Computed values

Calculations on the (110) ε-Ti2N surface (P42/mnm) with r2SCAN yield a specific surface energy of 2.52 J m⁻². With r2SCAN with independent particles and r2SCANh's gap, at long wavelengths, we obtain for tetragonal MgZn3Te4 (I-42m) (gap: own, wavelength: 589, thickness: 500) a static refractive index in the independent-particle approximation of 2.57 and an IPA birefringence Δn(0) in the static limit of 0.001. With r2SCAN, we obtain for CuInAl4S8 (F-43m) a ρ of 3.49 g/cc, a decomposition energy ΔEd (compound minus competing phases) of -2 meV per atom and a cohesion energy of 4.26 eV atom⁻¹. Calculations on TmAg2In (Fm-3m) with r2SCAN yield a ratio of the second-largest to the largest principal plasma energy of 1, a solar absorptance of a flat surface of 42 %, a luminous transmittance in daylight (10 nm film) of 23 %, a −ε′/ε″ (350 nm) of 0.00, an optical reflectance for 350 nm light of 41 % and a reflectance difference between polarizations at 350 nm of 0 points.